First-principles data

r2SCAN+rVV10 gives a Ge-on-Ni substitution in L12 Ni3Mn (substituted fraction x = 1/24) a density of states within about 0.4 eV of the Fermi level of 0.600 states/eV per atom, a spin polarisation near the Fermi level of -24.72 % and a largest spin moment on one atom of 3.616 μB.
r²SCAN gives Ir2WMoZr2Hf2 in P-4m2, no. 115 a density of states within about 0.4 eV of the Fermi level of 0.775 states/eV per atom and an energy of mixing from HfZrMoIr and HfZrWIr in the F-43m structure of 0.349 meV/atom.
HSEsol gives N substituting for C (next to 6 Zr) in YZr3C2S2 in P3m1 (1 in 8) a density of states within about 0.4 eV of the Fermi level of 0.244 states/eV per atom.
r2SCAN+rVV10 predicts that Cu3Au-type InNi3 has a density of states within about 0.4 eV of the Fermi level of 0.724 states/eV per atom, a spin polarisation near the Fermi level of -53.13 % and a largest spin moment on one atom of 0.353 μB.
MN12-L predicts that an Au-on-Pd substitution (site 1 of 2) in Ni3Ti-type Pd3Ti (doped with 8.33% gold) has a density of states within about 0.4 eV of the Fermi level of 0.612 states/eV per atom.
GGA-PBEsol predicts that GaZn2Ca3 in P-3m1, no. 164 has a density of states within about 0.4 eV of the Fermi level of 0.568 states/eV per atom.
HISS gives a P-on-Se substitution in ReTa3S6Se2 in Cm, no. 8 (substituted fraction x = 1/4) a density of states within about 0.4 eV of the Fermi level of 0.216 states/eV per atom.
HSE predicts that a Nb-on-Zr substitution in GaZnTiZr in I-4m2, no. 119 (substituted fraction x = 1/8) has a density of states within about 0.4 eV of the Fermi level of 0.570 states/eV per atom.
v2-sregTM gives Ti6CuAl in P-6m2 a density of states within about 0.4 eV of the Fermi level of 1.283 states/eV per atom.
LDA gives a neutral Sn antisite on the Cu site in Sn2InCu in P4/mmm, no. 123 (supercell size: 32 atoms) a density of states within about 0.4 eV of the Fermi level of 0.439 states/eV per atom.
HISS predicts that a neutral missing Sn atom (site 7 of 7) in ordered Sn0.4375Ge0.375Si0.1875 in P3m1, no. 156 (supercell size: 48 atoms) has a density of states within about 0.4 eV of the Fermi level of 0.127 states/eV per atom.
HISS gives an Au-on-Ag substitution (next to 6 Ag and 6 Al) in Al5Ag2Ni in R3m, no. 160 (substituted fraction x = 1/8) a density of states within about 0.4 eV of the Fermi level of 0.280 states/eV per atom.
r²SCAN predicts that Fe3VTa2 in P63/mmc, no. 194 (remark: doubtful) has a density of states within about 0.4 eV of the Fermi level of 0.878 states/eV per atom, a spin polarisation near the Fermi level of 5.66 % and a largest spin moment on one atom of 1.934 μB.
AM05 predicts that a Pb-on-Ga substitution (5-fold site) in AlGa3Zn4Ca2 in C222, no. 21 (substituted fraction x = 1/9) has a density of states within about 0.4 eV of the Fermi level of 0.316 states/eV per atom.
GFN1-xTB (tight binding) predicts that WNbS3Se in Pm, no. 6 has a density of states within about 0.4 eV of the Fermi level of 0.607 states/eV per atom.
HSE predicts that a neutral missing Ba atom in Ru2BaBP in I4mm, no. 107 (supercell size: 25 atoms) (remark: doubtful: the average over energy may be far from the value at the Fermi level itself, and can even change the other way) has a density of states within about 0.4 eV of the Fermi level of 0.256 states/eV per atom.
MN12-SX gives Y substituting for Hf in Hf2Cr3Si in P63/mmc (8.33% Y) a density of states within about 0.4 eV of the Fermi level of 0.631 states/eV per atom.
vdW-DF3-opt1 gives Hf2Ge in I4/mcm, no. 140 a density of states within about 0.4 eV of the Fermi level of 0.455 states/eV per atom.
GGA-PBEsol gives Ni6HfGe4 in P-6m2 a density of states within about 0.4 eV of the Fermi level of 0.505 states/eV per atom.
HSEsol gives Co substituting for Si (site 3 of 6) in GeSi3C in R3m (1 in 18) a density of states within about 0.4 eV of the Fermi level of 0.112 states/eV per atom.
GGA-PBEsol predicts that In3GaN2As2 in Cmm2 has a density of states within about 0.4 eV of the Fermi level of 0.172 states/eV per atom.
r²SCAN predicts that Mg substituting for Zn in Cu2ZnSnSe3Te in Cm (1 in 4) has a density of states within about 0.4 eV of the Fermi level of 0.126 states/eV per atom.
LDA gives a neutral Mo antisite on the S site (next to 2 Mo and 1 Ti) in a sheet of ReMoTiS6 (supercell size: 27 atoms) a density of states within about 0.4 eV of the Fermi level of 0.234 states/eV per atom.
r²SCAN gives a Pd-on-Co substitution in AlCoSi in P21/m, no. 11 (substituted fraction x = 1/12) (remark: doubtful: the cell may not be fully relaxed) a density of states within about 0.4 eV of the Fermi level of 0.430 states/eV per atom.
rVV10 gives a Si-on-Se substitution (site 1 of 3) in HfSe3 in P21/m, no. 11 (doped with 4.17% silicon) a density of states within about 0.4 eV of the Fermi level of 0.154 states/eV per atom.
mTASK predicts that a Sb-on-Sn substitution in SnCoMg2 in P63/mmc, no. 194 (substituted fraction x = 1/8) has a density of states within about 0.4 eV of the Fermi level of 0.504 states/eV per atom.
HSE predicts that Ca substituting for Mg (site 2 of 2) in Mg4ScSe5 in I4/mmm (1 in 20) has a density of states within about 0.4 eV of the Fermi level of 0.169 states/eV per atom.
r2SCAN+SOC gives a N-on-C substitution (site 2 of 2) in W4C3 in I4/mmm, no. 139 (substituted fraction x = 1/15) a density of states within about 0.4 eV of the Fermi level of 0.373 states/eV per atom.
r²SCAN predicts that CrPdO4 in I41md, no. 109 has a density of states within about 0.4 eV of the Fermi level of 0.262 states/eV per atom, a spin polarisation near the Fermi level of 94.23 % and a largest spin moment on one atom of 1.890 μB.
AM05 gives a neutral B interstitial in Zr3IrN in Cmcm (30-atom cell) a density of states within about 0.4 eV of the Fermi level of 0.621 states/eV per atom.
r²SCAN gives V substituting for Ir in CrIr3 in Pm-3m (1 in 24) a density of states within about 0.4 eV of the Fermi level of 0.727 states/eV per atom, a spin polarisation near the Fermi level of 29.14 %, a net spin moment of the cell of 12.49 μB and a largest spin moment on one atom of 2.494 μB.
HSE predicts that a neutral Zn-on-Pt antisite in NbRhPtZn in I-4m2 (32-atom cell) has a density of states within about 0.4 eV of the Fermi level of 0.287 states/eV per atom.